Formula & Space group & Method & Density [g/cm³] & Energy above competing phases [meV/atom] & Cohesive energy [eV/atom] & States at Fermi level [per eV per atom] \\
\hline
BeCoB & Pna2_1, No. 33 & DFT (r2SCAN) & 5.67 & 163 & 5.02 & 0.10 \\